With CCSD(T)//ωB97X-D3(BJ), we obtain for the gas-phase dissociation AlMe → Al + CH3 (remark: not checked against measurements) a bond dissociation energy at 0 K of 3.04 eV.
With PBE0-D3(BJ)//ωB97X-D3(BJ), we obtain for the gas-phase dissociation GeH(NH2)3 → GeH(NH2)2 + NH2 (remark: not checked against measurements) a bond dissociation energy at 0 K of 3.56 eV.
With CCSD(T)//ωB97X-D3(BJ), we obtain for the reaction SiCl$_{2}$I(g) → SiClI(g) + Cl(g) (remark: not checked against measurements) a bond dissociation energy at 0 K of 2.84 eV.
Calculations on the gas-phase dissociation VO(OiPr)3 → V(OiPr)3 + O with ωB97M-V//ωB97X-D3(BJ) (remark: not checked against measurements) yield a bond dissociation energy at 0 K of 5.83 eV.
Calculations on the reaction ZrHF(g) → ZrF(g) + H(g) with ωB97M-V//ωB97X-D3(BJ) (remark: not checked against measurements; a ground state's spin is unsure) yield a bond dissociation energy at 0 K of 2.94 eV.
With PBE0-D3(BJ)//ωB97X-D3(BJ), we obtain for the gas-phase dissociation TaH2F2 → TaH2F + F (remark: not checked against measurements) a bond dissociation energy at 0 K of 6.52 eV.
Calculations on the reaction AlH(NH$_{2}$)(g) → Al(NH$_{2}$)(g) + H(g) with CCSD(T)//ωB97X-D3(BJ) (remark: not checked against measurements) yield a bond dissociation energy at 0 K of 1.74 eV.
Calculations on the gas-phase dissociation SiMe2I2 → SiMe2I + I with r²SCAN-D4//ωB97X-D3(BJ) (remark: not checked against measurements) yield a bond dissociation energy at 0 K of 3.17 eV.
Calculations on the gas-phase dissociation [InBr3]2 → InBr3 + InBr3 with ωB97M-V//ωB97X-D3(BJ) (remark: not checked against measurements) yield a bond dissociation energy at 0 K of 1.18 eV.
Calculations on the reaction NiF(g) → Ni(g) + F(g) with PBE0-D3(BJ)//ωB97X-D3(BJ) (remark: not checked against measurements) yield a bond dissociation energy at 0 K of 4.15 eV.
Calculations on the reaction RhBr$_{4}$(g) → RhBr$_{3}$(g) + Br(g) with CCSD(T)//ωB97X-D3(BJ) (remark: not checked against measurements; a ground state's spin is unsure) yield a bond dissociation energy at 0 K of 1.62 eV.
With r²SCAN-D4//ωB97X-D3(BJ), we obtain for the gas-phase dissociation IrCp(PMe3) → IrCp + PMe3 (remark: not checked against measurements) a bond dissociation energy at 0 K of 3.06 eV.
Calculations on the gas-phase dissociation ICl2 → ICl + Cl with PBE0-D3(BJ)//ωB97X-D3(BJ) (remark: not checked against measurements) yield a bond dissociation energy at 0 K of 1.10 eV.
Calculations on the reaction SnCl$_{2}$I(g) → SnClI(g) + Cl(g) with ωB97M-V//ωB97X-D3(BJ) (remark: not checked against measurements) yield a bond dissociation energy at 0 K of 2.01 eV.
With CCSD(T)//ωB97X-D3(BJ), we obtain for the reaction InCl(OH)(g) → In(OH)(g) + Cl(g) (remark: not checked against measurements) a bond dissociation energy at 0 K of 1.90 eV.
With ωB97M-V//ωB97X-D3(BJ), we obtain for the gas-phase dissociation Ti(NH2)(NMe2)2 → Ti(NH2)(NMe2) + NMe2 (remark: not checked against measurements; a structure keeps a stray imaginary mode) a bond dissociation energy at 0 K of 3.53 eV.
With PBE0-D3(BJ)//ωB97X-D3(BJ), we obtain for the gas-phase dissociation SiEtCl3 → SiCl3 + C2H5 (remark: not checked against measurements) a bond dissociation energy at 0 K of 3.70 eV.
Calculations on the reaction AlH$_{2}$Br(g) → AlH$_{2}$(g) + Br(g) with ωB97M-V//ωB97X-D3(BJ) (remark: not checked against measurements) yield a bond dissociation energy at 0 K of 4.43 eV.
Calculations on the gas-phase dissociation SnMe(NH2)3 → Sn(NH2)3 + CH3 with CCSD(T)//ωB97X-D3(BJ) (remark: not checked against measurements) yield a bond dissociation energy at 0 K of 2.85 eV.
Calculations on the gas-phase dissociation TaO2F → TaOF + O with CCSD(T)//ωB97X-D3(BJ) (remark: not checked against measurements) yield a bond dissociation energy at 0 K of 6.76 eV.
Calculations on the gas-phase dissociation BeBr → Be + Br with PBE0-D3(BJ)//ωB97X-D3(BJ) (remark: not checked against measurements) yield a bond dissociation energy at 0 K of 3.43 eV.
With B2GP-PLYP-D3(BJ)//ωB97X-D3(BJ), we obtain for the gas-phase dissociation GaCl2(AsH3) → GaCl(AsH3) + Cl (remark: not checked against measurements) a bond dissociation energy at 0 K of 2.26 eV.
Calculations on the reaction CO(g) → C(g) + O(g) with B2GP-PLYP-D3(BJ)//ωB97X-D3(BJ) (remark: not checked against measurements) yield a bond dissociation energy at 0 K of 10.94 eV.
With ωB97M-V//ωB97X-D3(BJ), we obtain for the gas-phase dissociation SiH3(StBu) → SiH3 + StBu (remark: not checked against measurements) a bond dissociation energy at 0 K of 3.65 eV.
Calculations on the reaction BHBr(g) → BH(g) + Br(g) with PBE0-D3(BJ)//ωB97X-D3(BJ) (remark: not checked against measurements) yield a bond dissociation energy at 0 K of 4.00 eV.
With r²SCAN-D4//ωB97X-D3(BJ), we obtain for the gas-phase dissociation CHBrI2 → CHI2 + Br (remark: not checked against measurements) a bond dissociation energy at 0 K of 2.33 eV.
Calculations on the gas-phase dissociation Y(MeCp) → Y + MeCp with PBE0-D3(BJ)//ωB97X-D3(BJ) (remark: not checked against measurements; a ground state's spin is unsure; an atom's spin-orbit lowering may be too small) yield a bond dissociation energy at 0 K of 3.89 eV.
Calculations on the gas-phase dissociation RhCl(PF3) → RhCl + PF3 with B2GP-PLYP-D3(BJ)//ωB97X-D3(BJ) (remark: not checked against measurements; a ground state's spin is unsure) yield a bond dissociation energy at 0 K of 1.92 eV.
Calculations on the gas-phase dissociation SiMe2Cl2 → SiMe2Cl + Cl with PBE0-D3(BJ)//ωB97X-D3(BJ) (remark: not checked against measurements) yield a bond dissociation energy at 0 K of 4.83 eV.
With CCSD(T)//ωB97X-D3(BJ), we obtain for the reaction CrO$_{2}$Cl(NH$_{2}$)(g) → CrOCl(NH$_{2}$)(g) + O(g) (remark: not checked against measurements; some of this molecule's thresholds have a large triples correction) a bond dissociation energy at 0 K of 4.99 eV.
With r²SCAN-D4//ωB97X-D3(BJ), we obtain for the gas-phase dissociation Rh(acac)(chd) → Rh(chd) + acac (acac: acetylacetonato, chd: 1,3-cyclohexadiene) (remark: not checked against measurements) a bond dissociation energy at 0 K of 4.70 eV.
Calculations on the gas-phase dissociation BMe2(NHtBu) → BMe2 + NHtBu with B2GP-PLYP-D3(BJ)//ωB97X-D3(BJ) (remark: not checked against measurements) yield a bond dissociation energy at 0 K of 5.47 eV.